- CF3 on unpassivated TiN(100), coverage 0.86 per nm², intact: r²SCAN+rVV10 closest bonding distance of adsorbate C to surface Ti 2.27 Å, closest bonding distance of adsorbate F to surface Ti 2.24 Å, largest C-F bond length change upon adsorption 0.196 Å
- CO adsorbed on C49 TiSi2(021) with Si termination (a < c < b setting): rev-vdW-DF2 shortest interfacial C–Ti bond, adsorbate C to surface Ti 2.09 Å, C–O bond length in the adsorbate 1.16 Å
- RuCp2 adsorbed on bare rutile TiO2(110), coverage 0.87 per nm², intact: r²SCAN+rVV10 closest bonding distance of adsorbate C to surface Ti 3.05 Å, largest change in d(C–C) from the free to the adsorbed molecule 0.012 Å